Simulation summary

gaseous Ge(hmds), name: (bis(trimethylsilyl)amido)germanium / ωB97M-V without VV10//ωB97X-D3(BJ) / dipole moment 0.83 D
gaseous PMe2(hmds), hmds: bis(trimethylsilyl)amido / PBE0-D3(BJ) / dipole moment 1.12 D / HOMO energy level -6.11 eV / computed ΔE_HOMO-LUMO 5.82 eV / zero-point vibrational energy (ZPVE) 802.0 kJ mol⁻¹ / S°(298 K) 604 J/(mol K) / harmonic frequency of the strongest IR band 987 cm^-1
gaseous RhOI2, name: diiodooxorhodium / ωB97M-V without VV10//ωB97X-D3(BJ) / dipole moment 0.38 D
gaseous SiH2(OtBu), name: (tert-butoxo)dihydridosilicon / ωB97M-V without VV10//ωB97X-D3(BJ) / dipole moment 1.68 D
gaseous Cr(acac)3, acac: acetylacetonato / PBE0-D3(BJ) / dipole moment 0.08 D / HOMO energy level -6.20 eV / computed ΔE_HOMO-LUMO 4.69 eV / zero-point vibrational energy (ZPVE) 895.6 kJ mol⁻¹ / S°(298 K) 705 J/(mol K) / harmonic frequency of the strongest IR band 1648 cm^-1
gaseous GaCl2(OPh) / PBE0-D3(BJ) / dipole moment 1.01 D / HOMO energy level -6.90 eV / computed ΔE_HOMO-LUMO 5.06 eV / zero-point vibrational energy (ZPVE) 256.1 kJ mol⁻¹ / S°(298 K) 437 J/(mol K) / harmonic frequency of the strongest IR band 1282 cm^-1
gaseous MoO2BrF / ωB97X-D3(BJ) / dipole moment 1.12 D
gaseous Hf(NH2)3, name: triamidohafnium / ωB97M-V without VV10//ωB97X-D3(BJ) / dipole moment 0.01 D
pair of neutral Li and Nb atoms in vacuum, lowest electronic state found, positive if the Nb end is positive / scalar-relativistic r2SCAN / dipole moment at R = 0.35 Å 0.44 D / dipole moment at R = 0.4 Å 0.51 D / dipole moment at R = 0.45 Å 0.63 D / dipole moment at R = 0.5 Å 0.76 D / dipole moment at R = 0.6 Å 2.09 D / dipole moment at R = 0.7 Å 2.53 D
gaseous InBr3(NHMe2), name: tribromo(dimethylamine)indium / ωB97M-V without VV10//ωB97X-D3(BJ) / dipole moment 6.17 D
gaseous MoCp2H2, name: bis(cyclopentadienyl)dihydridomolybdenum / ωB97M-V without VV10//ωB97X-D3(BJ) / dipole moment 1.40 D
gaseous CoCl / ωB97X-D3(BJ) / dipole moment 5.57 D
gaseous W(C12H18)(CO)3 (C12H18 has SMILES Cc1c(C)c(C)c(C)c(C)c1C), from the crystal with space group Pbca, 8 formula units per primitive cell, hypothetical packing copied from the Cr analogue / rev-vdW-DF2 / dipole moment 8.07 D / average W–C bond length 2.235 Å
gaseous [AlCl2Br]2 / PBE0-D3(BJ) / dipole moment 0.01 D / HOMO energy level -8.91 eV / computed ΔE_HOMO-LUMO 7.61 eV / zero-point vibrational energy (ZPVE) 26.6 kJ mol⁻¹ / S°(298 K) 482 J/(mol K) / harmonic frequency of the strongest IR band 429 cm^-1
pair of neutral B and Zr atoms in vacuum, lowest electronic state found, positive if the Zr end is positive / scalar-relativistic r2SCAN / dipole moment at R = 0.125 Å 0.57 D / dipole moment at R = 0.15 Å 0.50 D / dipole moment at R = 0.2 Å 0.49 D / dipole moment at R = 0.25 Å 0.60 D / dipole moment at R = 0.3 Å 0.28 D / dipole moment at R = 0.35 Å -0.03 D
an isolated pair of neutral S and La atoms, lowest electronic state found, positive if the La end is positive / scalar-relativistic r2SCAN / dipole moment at R = 2 Å 2.79 D / dipole moment at R = 2.2 Å 4.38 D
an isolated pair of neutral Te and W atoms, lowest electronic state found, positive if the W end is positive / scalar-relativistic r2SCAN / dipole moment at R = 0.4 Å 1.64 D / dipole moment at R = 0.45 Å 2.65 D / dipole moment at R = 0.5 Å 3.87 D / dipole moment at R = 0.6 Å -1.34 D / dipole moment at R = 0.7 Å -2.38 D / dipole moment at R = 0.8 Å -2.53 D
gaseous InBr3(thf), thf: tetrahydrofuran / PBE0-D3(BJ) / dipole moment 6.13 D / HOMO energy level -8.06 eV / computed ΔE_HOMO-LUMO 6.11 eV / zero-point vibrational energy (ZPVE) 318.7 kJ mol⁻¹ / S°(298 K) 504 J/(mol K) / harmonic frequency of the strongest IR band 891 cm^-1
pair of neutral Sc and Ta atoms in vacuum, lowest electronic state found, positive if the Ta end is positive / scalar-relativistic r2SCAN / dipole moment at R = 2.2 Å -2.94 D
gaseous GeCl2(CO), name: carbonyldichlorogermanium / ωB97M-V without VV10//ωB97X-D3(BJ) / dipole moment 2.72 D
gaseous [WBr5]2 / PBE0-D3(BJ) (remark: a ground state's spin is unsure) / dipole moment 0.00 D / HOMO energy level -7.01 eV / computed ΔE_HOMO-LUMO 2.23 eV / zero-point vibrational energy (ZPVE) 24.8 kJ mol⁻¹ / S°(298 K) 702 J/(mol K) / harmonic frequency of the strongest IR band 256 cm^-1
gaseous GaC4Cl2H10N, the monomer of Ga2(NHtBu)2Cl4, from the crystal with space group P21/c, 2 formula units per primitive cell / rev-vdW-DF2 / dipole moment 3.32 D / lowest harmonic frequency ω_min 23 cm^-1
gaseous Mo(NH2), name: amidomolybdenum / ωB97M-V without VV10//ωB97X-D3(BJ) (remark: a structure keeps a stray imaginary mode) / dipole moment 1.18 D
pair of neutral Sr and Y atoms in vacuum, lowest electronic state found, positive if the Y end is positive / scalar-relativistic r2SCAN / dipole moment at R = 0.7 Å -0.35 D / dipole moment at R = 0.8 Å -0.34 D / dipole moment at R = 0.9 Å -0.24 D / dipole moment at R = 1 Å -0.10 D / dipole moment at R = 1.1 Å -0.28 D / dipole moment at R = 1.2 Å -0.17 D
pair of neutral He and Tl atoms in vacuum, lowest electronic state found, positive if the Tl end is positive / scalar-relativistic r2SCAN / dipole moment at R = 0.1 Å 0.06 D / dipole moment at R = 0.125 Å 0.09 D / dipole moment at R = 0.15 Å 0.10 D / dipole moment at R = 0.2 Å 0.08 D / dipole moment at R = 0.25 Å 0.04 D / dipole moment at R = 0.3 Å 0.00 D
gaseous NbI5 / PBE0-D3(BJ) / dipole moment 0.01 D / HOMO energy level -7.27 eV / computed ΔE_HOMO-LUMO 2.99 eV / zero-point vibrational energy (ZPVE) 8.9 kJ mol⁻¹ / S°(298 K) 475 J/(mol K) / harmonic frequency of the strongest IR band 238 cm^-1
gaseous InMe2F, name: fluorodimethylindium / ωB97M-V without VV10//ωB97X-D3(BJ) / dipole moment 3.72 D
gaseous SH(NEt2), name: (diethylamido)hydridosulfur / ωB97M-V without VV10//ωB97X-D3(BJ) / dipole moment 1.64 D
pair of neutral He and In atoms in vacuum, lowest electronic state found, positive if the In end is positive / scalar-relativistic r2SCAN / dipole moment at R = 1.3 Å -2.56 D / dipole moment at R = 1.4 Å -2.32 D / dipole moment at R = 1.5 Å -2.07 D / dipole moment at R = 1.6 Å -1.83 D / dipole moment at R = 1.8 Å -1.39 D / dipole moment at R = 2 Å -1.02 D
gaseous [La(nPr)3]2 / PBE0-D3(BJ) / dipole moment 0.85 D / HOMO energy level -5.15 eV / computed ΔE_HOMO-LUMO 4.76 eV / zero-point vibrational energy (ZPVE) 1441.7 kJ mol⁻¹ / S°(298 K) 868 J/(mol K) / harmonic frequency of the strongest IR band 3036 cm^-1
gaseous [Sc(OMe)3]2 / PBE0-D3(BJ) / dipole moment 0.02 D / HOMO energy level -7.25 eV / computed ΔE_HOMO-LUMO 6.42 eV / zero-point vibrational energy (ZPVE) 654.9 kJ mol⁻¹ / S°(298 K) 730 J/(mol K) / harmonic frequency of the strongest IR band 1215 cm^-1
gaseous Ru(CO)4(CNMe), name: tetracarbonyl(methyl isocyanide)ruthenium / ωB97M-V without VV10//ωB97X-D3(BJ) / dipole moment 5.90 D